Calculated properties

With LAK on r2SCAN geometries, we obtain for an O atom (neighbours Zn at 1.91 Å (which has 4 O), Ga at 1.97 Å (5 O), In at 2.10 Å (5 O); 3.74 Å from the defect) at an O vacancy holding one H (charge -1; as H on metal; the missing O was bonded to 2 In and 2 Ga; nearest metals Ga at 2.1 Å, In at 2.4 Å, Ga at 2.4 Å, In at 2.8 Å and In at 3.2 Å) in non-crystalline InGaZnO₄ formed by cooling at 270 kelvin per picosecond (remark: such values missed their lab check; a learned potential made the glass; it may ionize in a larger cell; metals trap two of the electrons, and in HSE06 such forms are almost never as stable as charge +1; includes a lasting rearrangement of the glass) a ¹⁷O QCC (C_Q) of 3.63 MHz and an electric-field-gradient (EFG) asymmetry η of 0.17.

Calculations on an O atom (bonded to 3 In and 1 Ga; 2.83 Å from the defect) at an O vacancy holding two H (charge 0; as two H on metals; the missing O was bonded to 3 In and 1 Zn; nearest metals In at 2.0 Å, In at 2.2 Å, In at 2.3 Å, Zn at 3.1 Å and Ga at 3.6 Å) in amorphous phase of In-Ga-Zn-O with 2:1:1 cation stoichiometry with LAK on r2SCAN geometries (remark: such values missed their lab check; a learned potential made the glass) yield a ¹⁷O QCC (C_Q) of -1.72 MHz.

Calculations on an O atom (bonded to 2 In and 2 Zn; 2.74 Å from the defect) at an O vacancy (charge +2; the missing O was bonded to 3 In and 1 Zn; nearest metals In at 2.1 Å, In at 2.2 Å, Zn at 2.4 Å, In at 2.8 Å and Zn at 3.5 Å) in amorphous phase of In-Ga-Zn-O with 1:1:2 cation stoichiometry with r²SCAN (remark: such values missed their lab check; a learned potential made the glass; includes a lasting rearrangement of the glass) yield a ¹⁷O QCC (C_Q) of -1.54 MHz and an electric-field-gradient (EFG) asymmetry η of 0.35.

With LAK on r2SCAN geometries, we obtain for an O atom (bonded to 1 In, 1 Ga and 1 Zn; 2.02 Å from the defect) at an O vacancy (charge +2; the missing O was bonded to 1 In, 1 Ga and 2 Zn; nearest metals Zn at 2.0 Å, Zn at 2.3 Å, In at 2.6 Å, Ga at 2.6 Å and In at 3.3 Å) in amorphous phase of In-Ga-Zn-O with 3:1:2 cation stoichiometry (remark: such values missed their lab check; a learned potential made the glass) a ¹⁷O QCC (C_Q) of 4.85 MHz.